Computed values

compound; space group; system; method; remark; volume [Å³ per atom]
tetragonal intermetallic Co₂Ni₃Ag; P4/mmm; ε_biax = -1.5% in the (001) plane; SevenNet-0 (machine-learned potential); -; 12.0
cubic Bi1 Mg3 N1; Pm3̄m; at p = 15 GPa; LDA; -; 14.6
ilmenite-type ZnGeO₃; R3̄; ε_biax = +2.4% in the (0001) plane; rigid-ion Morse (force field); -; 10.1
trigonal intermetallic Pd₃Cu₂Ag; P3̄m1; -; HSE; -; 14.5
monoclinic Ca4 Se1 Sn2 Te7; Pm; -; GGA-PBEsol; -; 30.9
Na2Ag2TiS4; C222; -; WC; -; 22.8
monoclinic LiO₈ (lithium oxide); C2/m; -; BEEF-vdW; -; 11.1
tetragonal Cd1 Cs1 Na1 S4 Sn1; I4̄; -; SCAN; -; 28.8
monoclinic Y₂InGaSe (yttrium indium gallium selenide); Cm; -; HSE; -; 24.1
tetragonal intermetallic LaPt₂Al₂; P4/mmm; -; r²SCAN; -; 19.8
tetragonal MgRh₂AgB (magnesium rhodium silver boride); P4/mmm; -; TM; -; 14.1
trigonal MgTlBiCl₆ (magnesium thallium bismuth chloride); P312; -; rVV10+SOC; doubtful: it relaxed to a cell whose proportions differ from the given one's by over 8%; 30.2